Computed values

When the aqueous cleavage of the B-O bond of [B(OH)F2-OSiH3]⁻ (a cluster model of borosilicate glass) by water (3 further explicit waters, in pure water, dissociative path) is calculated with DLPNO-CCSD(T)/CBS//B3LYP-D4 plus ωB97M-V/SMD solvation (remark: this method missed its lab check; rough, as its top isn't a saddle), the Gibbs free energy of activation ΔG‡ at 25 °C for the greatest climb from the reactants or any previously reached minimum is 110.0 kJ/mol and the log10 of the Eyring rate constant per bond (s⁻¹) in pure water at 25 °C is -6.5. When the aqueous cleavage of the Si-O bond of Si(CH3)3-OSiH3 (a cluster model of a low-k organosilicate) by HO2⁻ (keeping its O-O bond) (3 further explicit waters, etchant at 1 mol/L, associative path) is calculated with ωB97M-V/SMD//B3LYP-D4 (remark: this method missed its lab check), the Gibbs free energy of activation ΔG‡ at 25 °C for the greatest climb from the reactants or any previously reached minimum is 59.2 kJ/mol, the log10(k_Eyring/s⁻¹) per bond at 25 °C with 1 mol/L etchant is 2.4 and the log10 of the bimolecular Eyring rate constant per bond (L mol⁻¹ s⁻¹, 25 °C, dilute limit) is 2.4.